* Zr₂HfSe₆ (I4/mmm): MACE-MPA-0 (machine-learned potential) lowest optical phonon at the zone centre (negative if imaginary) 31.02 cm⁻¹
* Ge2SbAsSe5 (P3m1): HSE06@PBE theoretical smallest direct gap 0.380 eV
* rocksalt NaCl (Fm3̄m): MACE-MPA-0 (machine-learned potential) shear modulus (Hill average) 13.94 GPa, Young's modulus (Hill average) 34.16 GPa, elastic constant C11 42.82 GPa, elastic constant C12 9.70 GPa, elastic constant C44 12.42 GPa, Poisson's ratio (Hill average) 0.226 [experiment: shear modulus 14.69 GPa (polycrystal, 298 K, compacted fine pure powder), Young's modulus 42 GPa (single crystal, whisker, along its axis), C11 48.7 GPa (single crystal, 298 K, adiabatic), C12 12.4 GPa (cubic, single crystal), C44 12.6 GPa (single crystal, 298 K, adiabatic), Poisson's ratio 0.25 (298 K)]
* VTi₃O₈ (C222): DFT-PBEsol (remark: doubtful) density of states within about 0.4 eV of the Fermi level 0.281 states/eV per atom, spin polarisation near the Fermi level 87.18 %